Calculated properties

r2SCAN+rVV10 predicts that a hexagonal Mg(10-10)/rhombohedral B(01-12) junction (remark: this method failed a lab check: work of separation) has a work of separation of 2.65 J/m². r2SCAN+rVV10 predicts that a cubic BeTe(100)/cubic NdN(100) junction, fit 2 has a work of separation of 1.56 J/m², a shortest distance across of 1.55 Å and an interface dipole of 2.72 eV. r2SCAN+rVV10 predicts that a cubic Li(100)/cubic HfW2(100) junction, fit 4 has a work of separation of 2.56 J/m², a shortest distance across of 2.73 Å and a contact potential of -1.18 eV. r2SCAN+rVV10 predicts that a rhombohedral RbErO2(0001)/rhombohedral LiCoO2(10-14) junction has a work of separation of 0.313 J/m², a shortest distance across of 3.13 Å and an interface dipole of -2.01 eV. r2SCAN+rVV10 predicts that Cu(111) bonded to Ta2O5(100) (remark: this method failed a lab check: a work of adhesion's change between two substrates) has a work of separation of 0.830 J/m², a work of adhesion (at most twice the metal's surface energy) of 0.830 J/m² and a contact angle of 124 degrees. r2SCAN+rVV10 predicts that a hexagonal InGaO3(0001)/cubic MgAl2O4(111) junction has a work of separation of 2.23 J/m², a shortest distance across of 1.70 Å and an interface dipole of 1.18 eV. r2SCAN+rVV10 predicts that Fm-3m HfC(100) on P-3m1 Ta2C(01-11) has a work of separation of 2.38 J/m², a shortest distance across of 2.24 Å and a contact potential of -0.439 eV. r2SCAN+rVV10 gives a tetragonal TaBO4(100)/tetragonal InGaP2(100) [zincblende (110)] junction a work of separation of 1.41 J/m², a shortest distance across of 2.12 Å and an interface dipole of 0.234 eV. r2SCAN+rVV10 predicts that a hexagonal Ti2InN(0001)/hexagonal CaIn2P2(0001) junction (remark: this method failed a lab check: work of separation) has a work of separation of 2.71 J/m². r2SCAN+rVV10 predicts that a tetragonal Sr3Ti2O7(001)/cubic BN(100) junction has a work of separation of 1.97 J/m², a shortest distance across of 1.40 Å and an interface dipole of -3.72 eV. r2SCAN+rVV10 predicts that Pb(111) bonded to W2C(111) has a work of separation of 1.95 J/m², a work of adhesion (at most twice the metal's surface energy) of 0.931 J/m², a contact angle of 0 degrees and a spacing of 1.86 Å. r2SCAN+rVV10 predicts that Pb(001) on N-ended TaN(0001) (tungsten carbide structure) has a work of separation of 1.60 J/m², a work of adhesion (at most twice the metal's surface energy) of 0.933 J/m², a contact angle of 0 degrees and a spacing of 1.84 Å. r2SCAN+rVV10 gives a cubic TiN(100)/orthorhombic RuSb2(101) junction (remark: this method failed a lab check: work of separation) a work of separation of 1.41 J/m². r2SCAN+rVV10 gives a cubic YPd3(100)/cubic Cu(100) junction, fit 3 a work of separation of 3.28 J/m², a shortest distance across of 2.39 Å and a contact potential of 0.205 eV. r2SCAN+rVV10 gives a cubic Co2MnSn(100)/cubic LaSe(100) junction a work of separation of 2.31 J/m², a shortest distance across of 2.13 Å and a contact potential of 1.93 eV. r2SCAN+rVV10 gives a hexagonal NbSe2(0001)/monoclinic ZnV2O6(001) junction, fit 3 (remark: this method failed a lab check: work of separation) a work of separation of 0.272 J/m². r2SCAN+rVV10 gives a tetragonal SnO2(110)/tetragonal AgInSe2(101) junction a work of separation of 1.08 J/m², a shortest distance across of 2.19 Å and an interface dipole of 0.356 eV. r2SCAN+rVV10 predicts that a tetragonal ZnSnP2(110)/cubic SrTiO3(110) junction has a work of separation of 1.16 J/m², a shortest distance across of 2.07 Å and an interface dipole of 1.30 eV. r2SCAN+rVV10 predicts that a cubic ZnSe(110)/cubic GaN(110) junction has a work of separation of 0.762 J/m², a shortest distance across of 1.98 Å and an interface dipole of 0.775 eV. r2SCAN+rVV10 gives P-6m2 WC(10-10) on Fm-3m Co2FeAl(100) a work of separation of 5.97 J/m², a shortest distance across of 2.00 Å and a contact potential of 1.37 eV. r2SCAN+rVV10 predicts that Pd(001) on SrHfO3(001) (orthorhombic perovskite structure) (remark: this method failed a lab check: a work of adhesion's change between two substrates) has a work of separation of 1.50 J/m², a work of adhesion (at most twice the metal's surface energy) of 1.50 J/m² and a contact angle of 106 degrees. r2SCAN+rVV10 gives Pnma SrZnO2(001) on Pn-3m Cu2O(111) a work of separation of 1.63 J/m², a shortest distance across of 1.85 Å and an interface dipole of -1.32 eV. r2SCAN+rVV10 predicts that a cubic Al(111)/cubic Fe(110) junction has a work of separation of 3.71 J/m², a shortest distance across of 2.39 Å and a contact potential of -0.870 eV. r2SCAN+rVV10 gives a cubic TiN(100)/TiSi2(111) [Fddd] junction a work of separation of 1.23 J/m², a shortest distance across of 1.82 Å and a contact potential of -1.73 eV. r2SCAN+rVV10 gives a cubic InP(110)/orthorhombic Si2CN4(100) junction a work of separation of 0.991 J/m², a shortest distance across of 1.71 Å and an interface dipole of -0.921 eV. r2SCAN+rVV10 predicts that a hexagonal Ru(10-10)/cubic Cu(111) junction has a work of separation of 3.90 J/m², a shortest distance across of 2.39 Å and a contact potential of -0.0969 eV. r2SCAN+rVV10 predicts that a monoclinic MoO2(100)/monoclinic ZrSe3(001) junction, fit 2 (remark: this method failed a lab check: work of separation) has a work of separation of 0.611 J/m². r2SCAN+rVV10 predicts that P41212 Ti5Si4(100) on P-3m1 PtSe2(0001) has a work of separation of 1.68 J/m², a shortest distance across of 2.31 Å and a contact potential of -1.05 eV. r2SCAN+rVV10 gives C2/m NiPS3(001) on P63mc ZnO(11-20) a work of separation of 0.364 J/m², a shortest distance across of 2.97 Å and an interface dipole of -0.429 eV. r2SCAN+rVV10 predicts that a rhombohedral BaTiO3(11-20)/tetragonal AgIn5Se8(001) junction has a work of separation of 0.377 J/m², a shortest distance across of 2.34 Å and an interface dipole of -0.315 eV. r2SCAN+rVV10 predicts that P63/mmc Hf(0001) on Fm-3m Na2Te(111) (remark: this method failed a lab check: work of separation) has a work of separation of 0.676 J/m². r2SCAN+rVV10 gives a tetragonal LaOF(100)/cubic BaSnO3(110) junction, fit 2 a work of separation of 1.83 J/m², a shortest distance across of 2.05 Å and an interface dipole of -1.27 eV.